DFT results

## MoSi$_{2}$ (space group P6$_{2}$22), C40-type structure, fully relaxed shear deformation in the (0001)[01$\bar{1}$0] system
DFT (r2SCAN) results
remark: treated as a metal, though r2SCAN gives it a small gap
true (Cauchy) shear stress when sheared by 21%: 27.1 GPa
true (Cauchy) shear stress when sheared by 22.3%: 27.4 GPa
true (Cauchy) shear stress when sheared by 24.5%: 26.7 GPa
true (Cauchy) shear stress when sheared by 28%: 16.9 GPa

## β-Si$_{3}$N$_{4}$, complex of a vacancy on the nitrogen sublattice and silicon-site hafnium (V$_{\mathrm{N}}$–Hf$_{\mathrm{Si}}$), N site, CN = 3 (Si), d$_{avg}$ = 1.74 Å, M = 0 μB (q = -1), 1 μB (q = -2), metastable at q = -1
hybrid DFT (HSE06) results
remark: such values missed their lab check
luminescence band width at 0 K for capture of a hole by the defect with charge -2: 0.50 eV